First-principles data

transition-state theory on PBEsol with r²SCAN+rVV10's prefactor gives a single ruthenium adatom on Cu(100) whose surface layer is a quarter Pd (remark: not checked against measurements; the added element's arrangement is assumed) a rate per path of hopping in the easiest direction (25 °C) of 0.00011 s⁻¹, a rate per path of hopping in the easiest direction (100 °C) of 0.24 s⁻¹, a rate per path of hopping in the easiest direction (250 °C) of 1500 s⁻¹ and a rate per path of hopping in the easiest direction (400 °C) of 200000 s⁻¹.